Computed values

crystal & symmetry & system & experiment & functional & remark & result \\
\hline
SbBN$_{2}$(11$\bar{2}$0) surface & R3m & film thickness 5.8 Å & - & PBEsol & doubtful: the cells may differ in a second way, such as a distortion that only some of them made, so their differences needn't come from the stated change & surface energy γ -1.48 J/m^2 \\
ZrTa2Ga9 & C2/m & (100) surface, 13.8 Å film & - & LDA & - & average DOS within approximately ±0.2 eV of the Fermi level 0.400 states/eV per atom \\
ordered CsCaBr$_{2.5}$Cl$_{0.5}$ & I4/mmm & - & - & PBE & - & G$_{Hill}$ 11.08 GPa; aggregate Young's modulus Y (VRH) 28.12 GPa; highest phonon frequency at q = 0 for the cell used in the calculation 230.0 cm⁻¹; ν (Hill average) 0.269; polycrystalline longitudinal sound velocity 3.181 km/s; speed of sound (shear waves, polycrystal) 1.789 km/s \\
ordered Hf$_{0.25}$Zr$_{0.5}$Ti$_{0.25}$O$_{2}$(010) surface & Cmmm & film thickness 10.3 Å & - & r2SCAN & - & electron affinity (EA) 5.17 eV \\
Cd & - & (001)-oriented film, thickness ≈ 11 Å, Mn substituted for the outermost Cd & - & vdW-DF2 & - & average DOS within approximately ±0.2 eV of the Fermi level 0.830 states/eV per atom; spin polarization near the Fermi level -56.96 %; maximum atom-resolved spin moment 4.191 Bohr magnetons \\
Te & - & (10$\bar{1}$1)-oriented film, around 10 Å in thickness & - & PBEsol & - & calculated energy gap 0.00 eV \\
Ti$_{2}$HfCN$_{2}$ & I4/mmm & B replacing C (B$_{\mathrm{C}}$), 1 out of 5 & - & PET-OMAD-S (machine-learned potential) & - & ΔE$_{sub}$ 1.28 eV \\
WGeSi & I4mm & - & - & PBE & doubtful: it includes the strain energy of another functional's geometry & E$_{form}$ -0.10 eV atom⁻¹ \\
wurtzite AlN(10$\bar{1}$0) surface & - & film thickness 10.8 Å & - & PBE+D3 & doubtful: it includes the strain energy of another functional's geometry & surface energy γ 2.70 J/m^2 \\
ordered KSn$_{0.75}$Si$_{2.25}$P$_{3}$ & Pm & - & - & PET-OMAD-S (machine-learned potential) & - & volume per atom 23.2 Å³/atom \\
WMo & Cmmm & - & - & PBE & - & E$_{form}$ 0.00 eV atom⁻¹ \\
WS2 & - & sheet & - & SCAN & - & calculated energy gap 1.93 eV \\
GeBiSbSe$_{4}$ & - & 2D slab & - & PBE & doubtful & electron affinity (EA) 4.90 eV \\
SnPt2S6 & - & As substituting for S (next to 1 Pt and 2 Sn) in a sheet, 1 in 18 & - & r2SCAN & doubtful & electron affinity (EA) 5.91 eV \\
ZrTe$_{2}$ & P$\bar{3}$m1 & with +1% equibiaxial strain applied parallel to (0001) & - & PBE+D3(BJ) & - & average DOS within approximately ±0.4 eV of the Fermi level 0.333 states/eV per atom \\
Mg$_{3}$P$_{2}$ & P$\bar{3}$m1 & - & Mg3P2 (Ia-3): band gap = 1.6 eV (approximate value) & r2SCAN & - & calculated energy gap 1.58 eV \\
Bi2SSe2 & R-3m & - & - & PBE+D3 & - & volume per atom 28.1 Å³/atom \\
ordered Sb$_{2}$Te$_{1.75}$S$_{1.25}$ & - & 2D slab & - & PBE & doubtful & E$_{vac}$ − E$_{VBM}$ 5.09 eV \\
PtPdGe & P$\bar{6}$2m & - & - & MS2 & - & average DOS within approximately ±0.4 eV of the Fermi level 0.203 states/eV per atom \\
WC-type MoN(11$\bar{2}$0) surface & P$\bar{6}$m2 & film thickness 8.5 Å & bulk MoN (hexagonal, ordered, P63mc): band gap = 0 eV (a metal, no gap) & PBEsol & - & calculated energy gap 0.00 eV \\
Ni$_{2}$CuSn & Cmcm & - & - & revPBE & - & average DOS within approximately ±0.2 eV of the Fermi level 0.556 states/eV per atom \\
ZrPtS$_{2}$Se$_{2}$ & Pm & - & - & rev-vdW-DF2 & - & calculated energy gap 0.37 eV \\
ordered Pb$_{2}$AlTa$_{0.5}$Nb$_{0.5}$O$_{6}$ & I4/mmm & neutral O monovacancy (V$_{\mathrm{O}}$) (next to 1 Al and 1 Nb), 40-atom supercell, elemental reference states & - & PBE & - & formation energy E$_{f}$ 5.02 eV \\
InGa$_{2}$AsP$_{2}$ & Cc & - & - & PET-OMat-S (machine-learned potential) & - & bulk modulus K 63 GPa \\